Calculated properties

With HSE06-D3(BJ)//r2SCAN+rVV10, we obtain for bis(cyclopentadienyl)cobalt adsorbed on a full inhibitor layer of acetic acid (bound by AcOH + OH* → C2H3O2* + H2O; 3.4 per nm²), less one molecule per cell, on OH-terminated amorphous SiO2 (4.1 OH nm⁻²) (1.45 nm² supercell) (remark: not checked against measurements; one patch of a glass that a learned potential made; the slab has a lower form) an energy change on adsorption of the intact molecule (negative if bound) of -0.67 eV.

Calculations on benzoic acid adsorbed on clean (110) facet of W (1.13 nm² supercell) with RPBE//r2SCAN+rVV10 (remark: not checked against measurements) yield an energy change on adsorption of the intact molecule (negative if bound) of -1.48 eV.

With r2SCAN+rVV10, we obtain for (dimethylamino)trimethylsilane adsorbed on (0001) surface of β-Si3N4 bearing 6.0 Si-H bonds and 6.0 NH groups per square nanometer (1.50 nm² supercell) (remark: not checked against measurements) an energy change on adsorption of the intact molecule (negative if bound) of -0.56 eV.

With RPBE//r2SCAN+rVV10, we obtain for H2 adsorbed on a full inhibitor layer of ethanol (bound by EtOH → C2H5O* + ½ H2; 5.7 per nm²) on clean (0001) facet of Ru (1.57 nm² supercell) (remark: r2SCAN+rVV10 missed its lab check on layers' densities and losses; includes a rearrangement of the surface; the adsorbed molecule has a nearly broken bond) an energy change on adsorption of the intact molecule (negative if bound) of 0.34 eV.

With ωB97M-V//r2SCAN+rVV10, we obtain for (cyclopentadienyl)tris(dimethylamido)hafnium adsorbed on a full inhibitor layer of trimethoxy(propyl)silane (bound by Si(nPr)(OMe)3 + H* → SiC5H13O2* + CH4O; 2.5 per nm²) on amorphous HfO2 with 6.7 OH per nm² (1.19 nm² cell) (remark: not checked against measurements; one patch of a glass that a learned potential made) an energy change on adsorption of the intact molecule (negative if bound) of -0.82 eV.

With ωB97M-V//r2SCAN+rVV10, we obtain for trimethylamine adsorbed on OH-terminated amorphous Al2O3 (7.2 OH nm⁻²) (1.11 nm² supercell) (remark: not checked against measurements; one patch of a glass that a learned potential made; the slab has a lower form) an energy change on adsorption of the intact molecule (negative if bound) of -1.50 eV.